Computed values

| Compound | Space group | Theory | V/N [Å³/atom] |
|---|---|---|---|
| Ti2TaPb | P4/mmm | DFT-LDA | 17.7 |
| BaAuGe | P-6m2 | GGA-PBEsol | 27.3 |